Formula & Symmetry & Theory & Result \\
\hline
CuPd3Se6 & R3 & DFT (r2SCAN) & zz component of the Cu electric-field-gradient tensor in its principal axis system -0.53 ×10²¹ V/m²; electric field gradient asymmetry η at the copper nucleus 0.00; size of the Cu NMR quadrupolar coupling CQ 2.80 MHz; highest ν_NQR(Cu) 1.40 MHz \\
RbCr(SO4)2 & P-3 & r2SCAN+U & zz component of the Rb electric-field-gradient tensor in its principal axis system 4.16 ×10²¹ V/m²; electric field gradient asymmetry η at the rubidium nucleus 0.00; size of the Rb NMR quadrupolar coupling CQ 13.4 MHz; highest ν_NQR(Rb) 6.71 MHz; zz component of the Cr electric-field-gradient tensor in its principal axis system -0.81 ×10²¹ V/m²; electric field gradient asymmetry η at the chromium nucleus 0.00 \\
La3Y2Sn3 & P6_3/mcm & DFT (r2SCAN) & zz component of the La electric-field-gradient tensor in its principal axis system -10.6 ×10²¹ V/m²; electric field gradient asymmetry η at the lanthanum nucleus 0.35; size of the La NMR quadrupolar coupling CQ 52.8 MHz; highest ν_NQR(La) 11.2 MHz; zz component of the Y electric-field-gradient tensor in its principal axis system 0.24 ×10²¹ V/m²; electric field gradient asymmetry η at the yttrium nucleus 0.00 \\
InGe2TaO8 & I-4m2 & DFT (r2SCAN) & zz component of the In electric-field-gradient tensor in its principal axis system 13.4 ×10²¹ V/m²; electric field gradient asymmetry η at the indium nucleus 0.00; size of the In NMR quadrupolar coupling CQ 251 MHz; highest ν_NQR(In) 41.8 MHz; zz component of the Ta electric-field-gradient tensor in its principal axis system 13.5 ×10²¹ V/m²; electric field gradient asymmetry η at the tantalum nucleus 0.00 \\